Calculated properties

PdCu3 (I4/mmm) / r²SCAN / formation energy per atom: -0.1 eV per atom
NbHfBa2O6 (Fm-3m) / PBEsol / mean atomic volume: 14 Å³/atom
GaZnAgCs3Sb3 (P-6) / r²SCAN / principal EFG component V_zz at Ga: 13.88 10²¹ V/m² / EFG asymmetry parameter η at Ga: 0.00 / ⁶⁹Ga NQR frequency: 28.70 MHz / ⁶⁹Ga quadrupole coupling constant: 57.39 MHz
TaAg2CsTe3Se (Ama2) / PBEsol / formation energy per atom: -0.5 eV per atom
TaV5C4 (C2/m) / r²SCAN / magnetic moment: 0.0 μB/atom
Nb2TiZrO6N2 (P-1) / r²SCAN / electronic part of the relative permittivity at the r²SCAN level: 7.33
ScTa3S6 (R32), temperature: 300 / Boltzmann equation in PET-MAD, on a structure that the potential relaxed and DFT didn't / average κ_L at 300 K (MLIP, BTE): 19.45 W/m-K / lattice thermal conductivity (LTC) along the highest-LTC direction, MLFF-based BTE, 300 K: 24.72 W/m-K / smallest eigenvalue of κ_lat (ML potential, phonon BTE, T = 300 K): 8.92 W/m-K / κ_L,max/κ_L,min at 300 K (MLIP, BTE): 2.77 / directionally averaged lattice thermal conductivity κ_L of the isotopically pure crystal at 300 K from the phonon BTE with an ML potential: 19.57 W/m-K / phonon ⟨Γ/ω⟩ at 300 K (MLIP, BTE): 0.53 %
Mo2Si2O7 (P-31m) / r²SCANh / largest atom-resolved magnetic moment: 1.20 Bohr magnetons / net magnetization: 0.00 T
GaSc3B (Pm-3m), (110) surface / PBEsol / γ_surf: 1.4 J m⁻²
Tm5S7 (C2/m), (001) surface / r²SCAN+rVV10 / γ_surf: 0.8 J m⁻²
ZrCu (P4/nmm) / r²SCAN / formation energy per atom: -0.1 eV per atom
Al2Sc5LuLa8O24 (P-1) / r²SCAN / mean atomic volume: 13 Å³/atom
Ti2ScGe2N6 (R-3m), spin-orbit: if heavy / phonons alone in r²SCAN, at 300 K / resistivity due to phonon scattering at 300 K, calculated with the r2SCAN functional and any correction for spin-orbit interaction: 62.90 micro-ohm cm / electron MFP at 300 K (r²SCAN, incl. SOC correction if any): 4.7 nm
Zr6AlCaN8 (P3m1) / r²SCAN / mean atomic volume: 12 Å³/atom
manganese selenide (MnSe) (P6_3/mmc) / HSE06 / magnetic moment: 0.0 μB/atom
Bi2GaAsTe6 (R-3) / r²SCAN+rVV10 / formation energy per atom: -0.2 eV per atom
alumina (Al2O3) (C2/m), temperature: 300 / Boltzmann equation in PET-MAD, on a structure that the potential relaxed and DFT didn't / relative weight of the Wigner coherence term in κ_lat at 300 K (BTE with an ML interatomic potential): 1.22 % / four-phonon scattering fraction for heat-carrying phonons at 300 K (BTE, MLIP): 3.4 % / MLIP-BTE mean free path Λ_50 at 50% thermal conductivity accumulation at 300 K: 44.1 nm / a-axis lattice thermal conductivity at 300 K (BTE, machine-learned potential): 25.69 W/m-K / lattice thermal conductivity along the b axis at 300 K from the Boltzmann transport equation with a machine-learning potential: 45.61 W/m-K / κ_L along c at 300 K (MLIP-BTE): 36.68 W/m-K [experimental value: Al2O3 (corundum, R-3c): thermal conductivity = 0.3 W/(cm K), or 30 W/(m K) (in the basal plane, 298 K); Al2O3 (α, corundum, R-3c): thermal conductivity = 33 W/(m K) (single crystal, along c, undoped)]
Ti4Cu3Li2K3O12 (C2/m) / r²SCAN+U / magnetic moment: 0.0 μB/atom
ZnCu14Si4 (I-42d), (001) surface / r²SCAN / γ_surf: 1.5 J m⁻²
FeW6O12 (R3) / HSE06 / computed direct gap E_g^dir: 1.67 eV / computed band gap with SOC: 1.61 eV
rhombohedral BiFeO3 (R3c) / r²SCAN+U+rVV10, at 0 K, by one route / spontaneous polarization: 99.1 μC/cm2 [experimental value: spontaneous polarisation = 100 μC/cm²]
Cd3Tl2Te4 (Pnma) / HSE06 / computed direct gap E_g^dir: 1.77 eV
Cu2Ni2CaSi (Cmmm) / r²SCAN / ρ_ph(300 K) along the best-conducting direction (r2SCAN): 10.67 micro-ohm cm / resistivity anisotropy ρ_max/ρ_min (r2SCAN): 2.18 / phonon-limited resistivity at 77 K from the Ziman formula (r2SCAN): 2.28 micro-ohm cm / temperature coefficient of resistivity (TCR) due to electron-phonon scattering at 300 K, calculated with r2SCAN: 0.368 % per K / Drude relaxation time at 300 K (r2SCAN): 11.9 fs / plasma energy ħω_p (r2SCAN): 5.24 eV
La2BeO4 (P21/c) / r²SCAN / optical permittivity ε_opt: 4.50 / frequency of the lowest-lying optic mode at the zone centre: 67 1/cm / maximum zone-center phonon frequency with LO-TO splitting: 863 1/cm / mean infrared-active phonon frequency: 145 1/cm